{"compound": "Ba2ThO4", "space_group": "I4/mmm", "method": "r²SCAN", "formation enthalpy [eV per atom]": -3.32}
{"compound": "Mn15AlO24", "space_group": "R-3", "method": "r2SCAN+U", "formation enthalpy [eV per atom]": -2.10}
{"compound": "Ca6Sn5Si7O30", "space_group": "P-1", "method": "r2SCANh", "formation enthalpy [eV per atom]": -2.82}
{"compound": "Te2O2F4", "space_group": "P21/c", "method": "r2SCAN+rVV10", "formation enthalpy [eV per atom]": -1.83}